DFT results

r²SCAN+U predicts that K₂V₃O₈ (P4bm) has a formation energy per atom of -2.46 eV atom⁻¹.

r2SCAN meta-GGA predicts that the (101) surface of orthorhombic YF3 (Pnma) has an E_vac − E_VBM of 9.18 eV.

r2SCAN meta-GGA gives the (2-1-13) facet of ilmenite-type CdGeO₃ a γ_surf of 0.97 J/m^2.

HSE06 hybrid DFT gives Y₂ZnTe₄ (Pnma) a net magnetization of 0.00 μ_B/atom.

r²SCAN+rVV10 predicts that a neutral S vacancy in PbLaS (Pmmn) (S-rich) has a formation energy E_f of 4.82 eV.

HSE06 hybrid DFT gives In2AlP3 (Cc) a theoretical band gap of 2.21 eV.

r2SCAN meta-GGA predicts that RbTaF₆ (R-3) has a formation energy per atom of -3.52 eV atom⁻¹.

r2SCAN meta-GGA gives CoOsP (Pnma) (remark: the magnetic order is undecided) a net magnetization of 0.00 μ_B/atom.

r²SCAN+rVV10 gives NiIrSi₂ (Pmn2₁) a cell volume per atom of 13.2 Å^3/atom.

GGA-PBEsol gives the (310) surface of Ti5N4 (I4/m) a γ_surf of 1.81 J/m^2.

r2SCAN meta-GGA predicts that RbSc₁₅O₄ (P6₃/mmc) has a mass density of 3.43 g/cc, a decomposition energy ΔEd (compound minus competing phases) of 68 meV per atom, a cohesive energy (E_coh) of 4.84 eV atom⁻¹ and a total DOS at the Fermi energy of 0.51 per eV per atom.

r2SCAN meta-GGA gives Ga10O14S (C2/m) a bulk modulus B of 171 GPa.

GGA-PBEsol gives Pt₅Cu (I4/mmm) a net magnetization of 0.00 μ_B/atom.

As measured, As2Te2Se (amorphous) has an optical gap of 0.83 eV (298 K, photon energy where absorption coefficient is about 8 cm-1, optical transmission). HSE06 hybrid DFT predicts that As2Te2Se (R-3m) has a theoretical band gap of 0.83 eV.

r2SCAN meta-GGA predicts that the (100) surface of Pt3Al (P4/mbm) has a γ_surf of 2.15 J/m^2.

r²SCAN+U+rVV10 predicts that MgV₃O₆ (P1) has a bulk modulus B of 149 GPa.